Calculated properties

r²SCAN on r²SCAN+rVV10 geometries predicts that a Hf atom (in C2H7HfO3; bonded to 3 O, and to 2 O of the surface) of the adsorbed product of the step O-Hf(OMe)3* + H2O → O-Hf(OH)(OMe)2* + MeOH (earlier: Hf(OMe)4 monomer binds at O-H and loses OMe as MeOH) on hydroxylated monoclinic HfO2(-111), with 2.3 terminal OH and 2.3 bridging OH per nm² (coverage 0.76 per nm²) (remark: the product may have lower forms) has a Bader effective charge of hafnium in the ground state of 2.57 e, a Bader charge on Hf in the core-hole state, including the charge of the hole of 2.73 e and an adsorbate's uptake of Bader electrons in response to core ionisation (overstates the charge transfer) of 0.44.